formula	case	theory	remark	mean C–C distance (defect C to 2 neighbours) [Å]
cubic diamond (carbon)	(Sn_C–C_i) defect complex, q = -2, point group Cs	RPBE at r2SCAN's lattice	the defect has a further local mode, which wasn't calculated	1.352